Simulation summary

the gas-phase dissociation SiF4⁻ → SiF3⁻ + F was studied in ωB97M-V//ωB97X-D3(BJ) (remark: not checked against measurements; the ion is at best metastable), where its energy change on dissociation at 0 K equals 4.12 eV.
the gas-phase dissociation SnCl(NMe2)2⁺ → SnCl(NMe2)⁺ + NMe2 was studied in ωB97M-V//ωB97X-D3(BJ) (remark: not checked against measurements; a ground state's spin is unsure; a structure keeps a stray imaginary mode), where its energy change on dissociation at 0 K equals 1.54 eV.
Within ωB97M-V//ωB97X-D3(BJ), the gas-phase dissociation SiMe(NMe2)2⁺ → Si(NMe2)2 + CH3⁺ (remark: not checked against measurements) is found to have an energy change on dissociation at 0 K of 6.38 eV.
the gas-phase dissociation NiH(acac)⁻ → NiH + acac⁻ (acac: acetylacetonato) was studied in ωB97M-V//ωB97X-D3(BJ) (remark: not checked against measurements), where its energy change on dissociation at 0 K equals 1.98 eV.